Simulation summary

Ge4BiSb3S4Te6 (space group Cm) was studied in DFT-HSE06 (remark: doubtful: it includes the strain energy of another functional's geometry), where its energy of mixing ΔE_mix (reference states: Ge2Bi2S2Te3 and Ge2Sb2S2Te3, both in space group R3m) equals 2.914 meV/atom.